DFT results

crystal & system & method & remark & electric quadrupole coupling constant C_Q of the O-17 nucleus [MHz] \\
\hline
low-density non-crystalline InGaZnO₄ (mass density 4.75 g/cm³) & O atom (bonded to 2 In and 1 Zn at 1.91 to 2.10 Å), quenched structure 8, no defects & HSE06 on r2SCAN geometries & such values missed their lab check; a learned potential made the glass & 3.91 \\